First-principles data

Q: What does r2SCAN+rVV10 give for PtTe2Br (C2/m)?
A: The plasma frequency is 4.04 eV, the rms Fermi velocity is 6.46 ×10⁵ m/s, the resistivity times mean free path is 20.4 ×10⁻¹⁶ Ω m², the lowest plasma frequency is 3.50 eV, the highest plasma frequency is 4.32 eV and the resistivity times mean free path along best axis is 18.1 ×10⁻¹⁶ Ω m².

Task: estimate the r2SCAN meta-GGA result for Mg2Ga (P-62m, #189).
Answer: plasma frequency 5.45 eV, rms Fermi velocity 8.54 ×10⁵ m/s, resistivity times mean free path 15.6 ×10⁻¹⁶ Ω m², lowest plasma frequency 3.87 eV, highest plasma frequency 7.68 eV and resistivity times mean free path along best axis 9.31 ×10⁻¹⁶ Ω m²

Task: estimate the r2SCAN meta-GGA result for CaCuAu (C2/m, #12).
Answer: plasma frequency 4.89 eV, rms Fermi velocity 7.58 ×10⁵ m/s, resistivity times mean free path 16.2 ×10⁻¹⁶ Ω m², lowest plasma frequency 4.38 eV, highest plasma frequency 5.38 eV and resistivity times mean free path along best axis 13.4 ×10⁻¹⁶ Ω m²

Task: estimate the r2SCAN meta-GGA result for Ta4NbW5 (P4/mmm).
Answer: plasma frequency 7.60 eV, rms Fermi velocity 6.90 ×10⁵ m/s, resistivity times mean free path 6.75 ×10⁻¹⁶ Ω m², lowest plasma frequency 7.09 eV, highest plasma frequency 7.84 eV and resistivity times mean free path along best axis 6.33 ×10⁻¹⁶ Ω m²

Task: estimate the r2SCAN meta-GGA result for Y2CoCu3Ga4 (P-4m2).
Answer: plasma frequency 3.39 eV, rms Fermi velocity 4.32 ×10⁵ m/s, resistivity times mean free path 19.5 ×10⁻¹⁶ Ω m², lowest plasma frequency 2.78 eV, highest plasma frequency 3.65 eV and resistivity times mean free path along best axis 16.8 ×10⁻¹⁶ Ω m²

Task: estimate the r2SCAN meta-GGA result for Sr2Pt4AgZn3 (P-4m2, #115).
Answer: plasma frequency 3.75 eV, rms Fermi velocity 7.53 ×10⁵ m/s, resistivity times mean free path 27.4 ×10⁻¹⁶ Ω m², lowest plasma frequency 3.43 eV, highest plasma frequency 3.90 eV and resistivity times mean free path along best axis 25.9 ×10⁻¹⁶ Ω m²

Q: What does r2SCAN meta-GGA give for Pd5Au6 (Cmmm, #65)?
A: The plasma frequency is 4.74 eV, the rms Fermi velocity is 5.13 ×10⁵ m/s, the resistivity times mean free path is 13.3 ×10⁻¹⁶ Ω m², the lowest plasma frequency is 4.48 eV, the highest plasma frequency is 4.94 eV and the resistivity times mean free path along best axis is 12.8 ×10⁻¹⁶ Ω m².

Task: estimate the r2SCAN meta-GGA result for HfTiC2 (R-3m).
Answer: plasma frequency 3.79 eV, rms Fermi velocity 7.12 ×10⁵ m/s, resistivity times mean free path 25.1 ×10⁻¹⁶ Ω m², lowest plasma frequency 3.74 eV, highest plasma frequency 3.89 eV and resistivity times mean free path along best axis 23.4 ×10⁻¹⁶ Ω m²

Q: What does r2SCAN meta-GGA give for MgWFe4 (F-43m, #216)?
A: The plasma frequency is 3.19 eV, the rms Fermi velocity is 3.18 ×10⁵ m/s, the resistivity times mean free path is 16.3 ×10⁻¹⁶ Ω m² and the spin polarisation of current is 16 %.

Task: estimate the r2SCAN meta-GGA result for La5Ru3Al2 (I2_13, #199).
Answer: plasma frequency 1.99 eV, rms Fermi velocity 2.43 ×10⁵ m/s and resistivity times mean free path 32.0 ×10⁻¹⁶ Ω m²

Q: What does r2SCAN meta-GGA give for Ta2Co3 (Fdd2, #43)?
A: The plasma frequency is 2.45 eV, the rms Fermi velocity is 1.78 ×10⁵ m/s, the resistivity times mean free path is 15.8 ×10⁻¹⁶ Ω m², the lowest plasma frequency is 2.17 eV, the highest plasma frequency is 2.84 eV and the resistivity times mean free path along best axis is 11.9 ×10⁻¹⁶ Ω m².

Task: estimate the r2SCAN meta-GGA result for Zr3RhIr2Ga3 (P-62m).
Answer: plasma frequency 3.46 eV, rms Fermi velocity 4.11 ×10⁵ m/s, resistivity times mean free path 18.7 ×10⁻¹⁶ Ω m², lowest plasma frequency 2.34 eV, highest plasma frequency 5.00 eV and resistivity times mean free path along best axis 10.5 ×10⁻¹⁶ Ω m²

Q: What does r2SCAN meta-GGA give for La2Cu4Ga3Si (P-4m2)?
A: The plasma frequency is 4.41 eV, the rms Fermi velocity is 5.28 ×10⁵ m/s, the resistivity times mean free path is 14.3 ×10⁻¹⁶ Ω m², the lowest plasma frequency is 3.24 eV, the highest plasma frequency is 4.88 eV and the resistivity times mean free path along best axis is 11.8 ×10⁻¹⁶ Ω m².

Task: estimate the r2SCAN meta-GGA result for TiCrC2 (P6_3/mmc, #194).
Answer: plasma frequency 0.94 eV, rms Fermi velocity 2.09 ×10⁵ m/s, resistivity times mean free path 126 ×10⁻¹⁶ Ω m², lowest plasma frequency 0.68 eV, highest plasma frequency 1.04 eV and resistivity times mean free path along best axis 106 ×10⁻¹⁶ Ω m²

Task: estimate the r2SCAN+rVV10 result for Rh2Se (Cmcm).
Answer: plasma frequency 2.75 eV, rms Fermi velocity 3.44 ×10⁵ m/s, resistivity times mean free path 26.4 ×10⁻¹⁶ Ω m², lowest plasma frequency 0.80 eV, highest plasma frequency 3.63 eV and resistivity times mean free path along best axis 16.3 ×10⁻¹⁶ Ω m²

Q: What does r2SCAN meta-GGA give for BaNi5Ge3 (Cmcm, #63)?
A: The plasma frequency is 2.68 eV, the rms Fermi velocity is 2.88 ×10⁵ m/s, the resistivity times mean free path is 21.2 ×10⁻¹⁶ Ω m², the lowest plasma frequency is 2.30 eV, the highest plasma frequency is 3.11 eV and the resistivity times mean free path along best axis is 16.2 ×10⁻¹⁶ Ω m².

Q: What does r2SCAN+rVV10 give for La6RhP2S3 (C2/m)?
A: The plasma frequency is 2.09 eV, the rms Fermi velocity is 3.22 ×10⁵ m/s, the resistivity times mean free path is 40.1 ×10⁻¹⁶ Ω m², the lowest plasma frequency is 1.33 eV, the highest plasma frequency is 2.68 eV and the resistivity times mean free path along best axis is 24.1 ×10⁻¹⁶ Ω m².

Task: estimate the r2SCAN meta-GGA result for LaRh4Ge6 (I-42m).
Answer: plasma frequency 2.82 eV, rms Fermi velocity 4.19 ×10⁵ m/s, resistivity times mean free path 27.7 ×10⁻¹⁶ Ω m², lowest plasma frequency 0.96 eV, highest plasma frequency 3.38 eV and resistivity times mean free path along best axis 19.4 ×10⁻¹⁶ Ω m²

Task: estimate the r2SCAN meta-GGA result for Zr3Ag2 (I4/mmm, #139).
Answer: plasma frequency 4.11 eV, rms Fermi velocity 3.91 ×10⁵ m/s, resistivity times mean free path 11.9 ×10⁻¹⁶ Ω m², lowest plasma frequency 2.70 eV, highest plasma frequency 4.66 eV and resistivity times mean free path along best axis 9.17 ×10⁻¹⁶ Ω m²

Q: What does r2SCAN meta-GGA give for SrNb6Sn6 (P6/mmm, #191)?
A: The plasma frequency is 2.62 eV, the rms Fermi velocity is 3.50 ×10⁵ m/s, the resistivity times mean free path is 28.1 ×10⁻¹⁶ Ω m², the lowest plasma frequency is 1.85 eV, the highest plasma frequency is 2.92 eV and the resistivity times mean free path along best axis is 23.1 ×10⁻¹⁶ Ω m².

Q: What does r2SCAN+U give for Sr6Mn2RuO12 (C2/m, #12)?
A: The plasma frequency is 1.04 eV, the rms Fermi velocity is 3.44 ×10⁵ m/s, the resistivity times mean free path is 173 ×10⁻¹⁶ Ω m², the lowest plasma frequency is 0.02 eV, the highest plasma frequency is 1.34 eV and the resistivity times mean free path along best axis is 110 ×10⁻¹⁶ Ω m².

Task: estimate the r2SCAN meta-GGA result for Y6BSe5 (C2/m).
Answer: plasma frequency 3.92 eV, rms Fermi velocity 6.05 ×10⁵ m/s, resistivity times mean free path 20.2 ×10⁻¹⁶ Ω m², lowest plasma frequency 3.81 eV, highest plasma frequency 4.05 eV and resistivity times mean free path along best axis 18.2 ×10⁻¹⁶ Ω m²

Task: estimate the r2SCAN meta-GGA result for Ti2Pd2In (P4_2/mnm, #136).
Answer: plasma frequency 2.77 eV, rms Fermi velocity 2.78 ×10⁵ m/s, resistivity times mean free path 18.6 ×10⁻¹⁶ Ω m², lowest plasma frequency 2.12 eV, highest plasma frequency 3.75 eV and resistivity times mean free path along best axis 10.5 ×10⁻¹⁶ Ω m²

Q: What does r2SCAN meta-GGA give for Sc6Ir7Al16 (Fm-3m, #225)?
A: The plasma frequency is 2.05 eV, the rms Fermi velocity is 2.29 ×10⁵ m/s, the resistivity times mean free path is 31.9 ×10⁻¹⁶ Ω m² and the spin polarisation of current is -34 %.